PdPO4·H2O in C2/c
functional: HSE
theoretical least direct gap: 2.77 eV

Ru<sub>6</sub>Ga<sub>5</sub>Ge in Cmmm
functional: r²SCAN
electrons per atom (filled shells, Ge 4s): 1.2
band centre from the Fermi level (filled shells, Ge 4s): -9.83 eV
electrons per atom (filled shells, Ge 4p): 2.5
band centre from the Fermi level (filled shells, Ge 4p): -4.47 eV